amorphous InGaZnO4 quenched at 3 K/ps, O atom (bonded to 1 In, 1 Ga and 1 Zn; to 2 In, 1 Ga and 1 Zn without the defect; 3.70 Å from the defect) at interstitial H (charge -1; as a hydroxyl; nearest metals Ga at 2.4 Å, In at 2.6 Å, Ga at 2.7 Å, Ga at 2.9 Å and Zn at 3.1 Å) / r2SCAN meta-GGA (remark: not checked against measurements; a learned potential made the glass; metals trap two of the electrons, and in HSE06 such forms are almost never as stable as charge +1; without the cell's charged background, about 0.2 eV higher per unit of positive charge; with the core hole its sign may differ) / initial-state oxygen 1s core-electron binding energy minus its mean value in the film without defects: 0.14 eV / initial-state O 1s core-level shift (CLS) from the same atom's binding energy in the pristine structure: -0.24 eV